DFT results

Compound; Space group; Case; Method; 50% thermal conductivity accumulation frequency at 100 nm grain size [cm^-1]; 90% thermal conductivity accumulation frequency at 100 nm grain size [cm^-1]
LiMgVO4; Cmcm; at 300 K; r²SCAN; 121; 272